First-principles data

| crystal | symmetry | case | functional | remark | energy of formation [eV] |
|---|---|---|---|---|---|
| CdHg3ZnTe5 | Cm | neutral Hg vacancy (site 1 of 3), 30-atom cell, from the pure elements | optB88-vdW | doubtful: it includes the strain energy of another functional's geometry | 0.94 |
| Y3IrPdAgIn3 | P3, No. 143 | Ir_i^{×} center, 27-atom supercell, referenced to the pure elements | DFT (r2SCAN) | - | 1.40 |
| ordered In0.25Al0.75As | P3m1, No. 156 | Va_Al^{×} center (site 3 of 3), 32-atom supercell, referenced to the pure elements | PET-OMat-S (machine-learned potential) | - | 3.66 |
| Ba3Sc2O7 | I4/mmm, No. 139 | Va_Ba^{×} center (12-fold site), 24-atom supercell, referenced to the pure elements | MACE-MPA-0 (machine-learned potential) | - | 8.19 |
| Ca2Zn2Bi3 | P-1 | neutral Bi vacancy (next to 3 Ca and 4 Zn), 28-atom cell, from the pure elements | PET-OMAD-S (machine-learned potential) | - | 1.33 |
| VPt2Pd6 | Fmmm | neutral Pt vacancy, 27-atom cell, from the pure elements | DFT (PBEsol) | - | 1.48 |
| La2PdSb2 | P63mc, No. 186 | Va_La^{×} center (site 1 of 2), 40-atom supercell, referenced to the pure elements | DFT (r2SCAN) | doubtful: it includes the strain energy of another functional's geometry | 4.82 |
| ScCu4In3O8 | P2/m | neutral In vacancy (site 2 of 3), 32-atom cell, from the pure elements | r²SCAN+D3(BJ)-ATM | doubtful: it includes the strain energy of another functional's geometry | 6.60 |
| TiCoGe2 | P4/nmm, No. 129 | Va_Ti^{×} center, 32-atom supercell, referenced to the pure elements | vdW-DF-cx | doubtful: it includes the strain energy of another functional's geometry | 2.83 |
| HfVPd3Te10 | P1 | neutral Te vacancy (site 7 of 10), 30-atom cell, from the pure elements | DFT (PBEsol) | - | 1.64 |
| ordered Hf0.5Ti0.5Br3 | P-31m, No. 162 | H_i^{×} center, 24-atom supercell, referenced to the pure elements | vdW-DF2 | doubtful: it includes the strain energy of another functional's geometry | 0.93 |
| La2Cu3GaGe4 | P-4m2, No. 115 | Ga_Ge^{×} center (site 2 of 3), 30-atom supercell, referenced to the pure elements | DFT (PBEsol) | - | -0.04 |
| La2ScTe2S2 | I4/mmm, No. 139 | Te_S^{×} center, 35-atom supercell, referenced to the pure elements | DFT (r2SCAN) | - | 2.61 |
| In5AlN6 | P3m1, No. 156 | Al_In^{×} center (site 4 of 5), 36-atom supercell, referenced to the pure elements | SevenNet-l3i5 (machine-learned potential) | - | -2.80 |
| SrYCuS3 | Cmcm, No. 63 | Va_Cu^{×} center, 36-atom supercell, referenced to the pure elements | SOGGA | doubtful: it includes the strain energy of another functional's geometry | 1.35 |
| Hf4CuZn | P4/mcc, No. 124 | Zn_Hf^{×} center, 24-atom supercell, referenced to the pure elements | BLYP | doubtful: it includes the strain energy of another functional's geometry | 0.09 |
| Mg2ScTaO6 | R3, No. 146 | Va_O^{×} center (site 2 of 2), 40-atom supercell, referenced to the pure elements | hybrid DFT (HSE06) | - | 6.67 |
| BaLa2Se3 | P-3m1, No. 164 | Va_Se^{×} center (next to 3 Ba and 3 La), 24-atom supercell, referenced to the pure elements | SG4 | - | 4.50 |
| Mg2AlBiO6 | R3, No. 146 | Va_Mg^{×} center (site 2 of 2), 40-atom supercell, referenced to the pure elements | hybrid DFT (HSE06) | doubtful: it includes the strain energy of another functional's geometry | 9.82 |
| SrFe12O19 | P63/mmc | neutral Fe vacancy (site 1 of 5), 64-atom cell, from the pure elements | BLYP | doubtful: it includes the strain energy of another functional's geometry | 4.87 |
| LaRhGa | P4/nmm | neutral Rh-on-La antisite, 24-atom cell, from the pure elements | DFT (r2SCAN) | - | 2.43 |
| ordered Hg0.25Zn0.75Te | Pm, No. 6 | Va_Zn^{×} center (site 2 of 3), 32-atom supercell, referenced to the pure elements | DFT (r2SCAN) | - | 2.43 |
| AgAl2Te4 | P-42m | neutral Ag vacancy, 28-atom cell, from the pure elements | WC | doubtful: it includes the strain energy of another functional's geometry | -0.24 |
| SrAg2InGa | Imm2, No. 44 | Va_Sr^{×} center, 25-atom supercell, referenced to the pure elements | DFT (PBEsol) | - | 3.15 |
| Mg2Y3Sc | P4/mmm, No. 123 | Va_Y^{×} center (next to 8 Mg and 6 Y), 54-atom supercell, referenced to the pure elements | DFT (PBEsol) | - | 1.56 |
| Ga6Al2AsSb7 | P3m1 | neutral Ga-on-Al antisite (site 1 of 2), 48-atom cell, from the pure elements | DFT (PBEsol) | - | 0.01 |
| SrPtZn | P4/nmm, No. 129 | Sr_Zn^{×} center, 24-atom supercell, referenced to the pure elements | DFT (LDA) | doubtful: it includes the strain energy of another functional's geometry | 0.32 |
| Y2PdGa | Fm-3m | neutral Pd vacancy, 32-atom cell, from the pure elements | optB88-vdW | doubtful: it includes the strain energy of another functional's geometry | 2.10 |
| CaAuZnGa2 | Imm2, No. 44 | Ca_Ga^{×} center (4-fold site), 25-atom supercell, referenced to the pure elements | DFT (PBEsol) | - | 0.77 |
| Fr2WF6 | Fm-3m, No. 225 | Fr_i^{×} center, 36-atom supercell, referenced to the pure elements | PET-MAD-S 1.6 (machine-learned potential) | - | 0.54 |
| Al4PAsSb2 | Amm2 | neutral Al-on-Sb antisite, 48-atom cell, from the pure elements | PET-OMat-S (machine-learned potential) | - | 2.18 |
| Mo5Se8Te2 | - | neutral Te-on-Se antisite (site 4 of 8) in a sheet, 30-atom cell, from the pure elements | DFT (r2SCAN) | - | 0.71 |